vdW-DF3-opt2 run on rhombohedral LiIn2BiI6 in R3 finished: formation energy from the elements = -0.86 eV per atom